{"compound": "Y₃SiO", "space_group": "Pnma, orthorhombic", "method": "DFT-r2SCAN", "log-log slope of magnetic moment versus volume": 0.59, "hydrostatic bulk modulus [GPa]": 87.8}
{"compound": "CrZn₇", "space_group": "Fm3̄m, cubic", "method": "DFT-r2SCAN", "log-log slope of magnetic moment versus volume": 1.01, "hydrostatic bulk modulus [GPa]": 90.3}
{"compound": "YbRu", "space_group": "Pm-3m", "method": "DFT-r2SCAN", "log-log slope of magnetic moment versus volume": -0.15, "hydrostatic bulk modulus [GPa]": 116}
{"compound": "Sr₂NiO₃Cl", "space_group": "P4/nmm, tetragonal", "method": "r²SCAN+U", "log-log slope of magnetic moment versus volume": 0.62, "hydrostatic bulk modulus [GPa]": 57.0}
{"compound": "C15 ScFe₂", "method": "DFT-r2SCAN", "log-log slope of magnetic moment versus volume": 0.94, "hydrostatic bulk modulus [GPa]": 112}
{"compound": "Mn₂TiTe₄", "space_group": "C2/m, monoclinic", "method": "DFT-r2SCAN", "log-log slope of magnetic moment versus volume": 0.21, "hydrostatic bulk modulus [GPa]": 49.7}
{"compound": "FeCuAl₂", "space_group": "P4/mmm, tetragonal", "method": "DFT-r2SCAN", "log-log slope of magnetic moment versus volume": 3.00, "hydrostatic bulk modulus [GPa]": 135}
{"compound": "Fe5B6", "space_group": "Cmmm", "method": "DFT-r2SCAN", "log-log slope of magnetic moment versus volume": 2.00, "hydrostatic bulk modulus [GPa]": 238}